Computed values

| Crystal | Space group | System | Functional | Remark | Result |
|---|---|---|---|---|---|
| monoclinic InHBr | C2/m | - | r²SCAN | - | mean atomic volume 31.2 Å³ per atom |
| monoclinic Ta2GeO6 | Cc | Se on the O site (site 4 of 6), 1 out of 24 | DD-PBE0 | - | theoretical largest energy gap near the Fermi level 3.233 eV; theoretical highest occupied to lowest unoccupied eigenvalue gap 3.233 eV |
| TiIrO4 | I41md | - | PBEsol | without LO-TO splitting | ω_max(Γ) 742 1/cm |
| Li2Cd2In2Te5Se | P1 | - | PBEsol | - | ΔE_f -0.55 eV per atom |
| strontium trisulfide | - | slab cut parallel to the (100) plane, thickness ≈ 13 Å, Te substituted for the outermost S | sX-LDA | - | theoretical band-gap energy 1.63 eV |
| Zr2Ge | - | slab cut parallel to the (101) plane, thickness ≈ 10 Å, Si substituted for the outermost Ge | HSE06 | doubtful: this k-mesh is coarse for a metal | electron work function 3.31 eV |
| ZrTiGe2O8 | Cmm2 | - | HSE06 | - | mean atomic volume 10.4 Å³ per atom |
| ScRh2Si | I4/mmm | - | r2SCAN+SOC | doubtful: it includes the strain energy of another functional's geometry | ΔE_f -1.01 eV per atom |
| monoclinic Ta4NbMo2C7 | Cm | neutral C vacancy (next to 1 Mo, 2 Nb and 3 Ta), 42-atom simulation cell | PBEsol | - | N(E) within ~0.4 eV of E_F 0.403 states/eV per atom |
| hexagonal YRh2Zn3 | P6/mmm | neutral Zn vacancy, 36-atom simulation cell | GAM | - | N(E) within ~0.4 eV of E_F 0.708 states/eV per atom |
| tetragonal Sc2Zr2BiAs | I4mm | neutral antisite Zr on the Sc sublattice (9-fold site), 30-site supercell, all Δμ = 0 relative to the elemental phases | PBEsol | - | energy of formation 0.16 eV |
| tetragonal Sr2PdIn2Sn4 | I4/mmm | neutral antisite In on the Sn sublattice, 36-site supercell, all Δμ = 0 relative to the elemental phases | HSE06 | doubtful: it includes the strain energy of another functional's geometry | energy of formation -0.17 eV |
| chalcopyrite AgGaSe2 | I-42d | Ti substituting for Ga, 1 in 8 | r²SCAN | - | M_tot per cell 1 Bohr magnetons; maximum site-projected spin moment 0.841 Bohr magnetons |
| FePd3Au | C2/c | (001) surface, 6.7 Å film | PBEsol | - | electron work function 5.16 eV |
| orthorhombic TaWV2Se8 | Imm2 | Sc on the vanadium site, 1 out of 4 | r2SCAN+D3(BJ) | - | a 3.408 Å; lattice parameter b 24.94 Å; lattice constant c 5.908 Å; average of the 6 shortest interatomic distances from the doping site 2.616 Å; lattice volume change on a per-atom basis 1.044 % |
| trigonal Zr6NO | P-31c | P on the O site, 1 out of 4 | HSE06 | - | substitution energy E_sub 3.32 eV |